DFT results

Calculations on K3TlF4 (I4/mmm) with r2SCAN meta-GGA yield a hole mass (in the ab plane) of 0.54 m_e and a hole mass (along c) of 19 m_e. With r2SCAN meta-GGA, we obtain for triclinic Bi4Cu3V2O14 (P-1, #2) a hole mass (along b) of 4.1 m_e.